Calculated properties

According to DFT (r2SCAN), Ca3Pt2As3 (space group Cmcm, #63) has a L* of 71, a CIELAB a* of -1, a CIELAB b* of 1 and a chroma (C*_ab) of 2. According to DFT (r2SCAN), Sc3Ni2RhSn3 (space group P-62m) has a mean Sc Bader volume of 11.4 Å³, a mean Ni Bader volume of 19.7 Å³, a mean Rh Bader volume of 20.1 Å³ and a mean Sn Bader volume of 22.9 Å³. At the r²SCAN+rVV10 shifted to the HSE06 gap level, K2PtS15 (space group Cc, #9) shows a refractive index at 589 nm nearly normal to the ab plane of 2.57, an index of refraction for b-polarized light (589 nm) of 2.69 and a n (λ = 589 nm, E at 9° to a) of 2.70. At the DFT (r2SCAN) level, SrAgGa4 (space group Cmcm, #63) shows a principal EFG component V_zz at the Sr site of 2.42 ×10²¹ V/m², an EFG asymmetry parameter η at the Sr site of 0.31, a Sr quadrupolar coupling magnitude of 17.9 MHz, a highest Sr NQR frequency of 2.95 MHz, a principal EFG component V_zz at the Ag site of -0.96 ×10²¹ V/m² and an EFG asymmetry parameter η at the Ag site of 0.28.